Formula	Case	Functional	Remark	Result
a-SiO$_2$ (4.1 OH/nm²)	reaction C4H12NSi* + H2O → C4H13NOSi + H* at a full inhibitor layer of bis(dimethylamino)dimethylsilane (bound by SiMe2(NMe2)2 + H* → SiC4H12N* + C2H7N; 2.1 per nm²), 1.45 nm² supercell, gas pressure 10 Pa	transition-state theory on ωB97M-V//r²SCAN+rVV10	r2SCAN+rVV10 missed its lab check on layers' densities and losses; one patch of a glass that a learned potential made; the slab has a lower form	Arrhenius activation energy at 250 °C, relative to the adsorbed state 1.56 eV; base-10 logarithm of the unimolecular rate constant from the adsorbed state in s⁻¹ at 250 °C -2.7; log10 of the reverse rate constant in s⁻¹ at 250 °C 1.1; log10(k$_{des}$/s⁻¹) of the gaseous product at 250 °C 12.3; log10 γ (γ = reaction probability per collision) at 250 °C -14.9
β-Si3N4(0001) with 6.0 OH and 6.0 NH per nm²	reaction O-H* + Mo(MeCp)(CO)2(NO) → O-Mo(CO)2(NO)* + MeCpH (Mo(MeCp)(CO)2(NO) = dicarbonyl(methylcyclopentadienyl)(nitrosyl)molybdenum), 1.50 nm² cell, gas at 10 Pa	transition-state theory on optB88-vdW//r²SCAN+rVV10	r2SCAN+rVV10 missed its lab check on sticking probabilities; a higher saddle may lie on the way; an unconfirmed saddle; the slab has a lower form	Arrhenius activation energy at 250 °C, relative to the adsorbed state 1.39 eV; base-10 logarithm of the unimolecular rate constant from the adsorbed state in s⁻¹ at 250 °C -1.3; log10 γ (γ = reaction probability per collision) at 250 °C -11.5
bare W(110)	reaction HfCl4 → HfCl3* + Cl* at a full inhibitor layer of 2,2,6,6-tetramethyl-3,5-heptanedione (enol) (bound by Hthd → C11H19O2* + ½ H2; 1.3 per nm²), less one molecule per cell,, 1.48 nm² cell, gas at 10 Pa	transition-state theory on rev-vdW-DF2//r²SCAN+rVV10	not checked against measurements; with estimated vibrations	Arrhenius activation energy at 250 °C, relative to the adsorbed state 0.28 eV; base-10 logarithm of the unimolecular rate constant from the adsorbed state in s⁻¹ at 250 °C 10.4; log10 of the reverse rate constant in s⁻¹ at 250 °C 11.5; log10 of the one-way (forward) rate per site in s⁻¹ at 250 °C, with no reverse reaction 4.1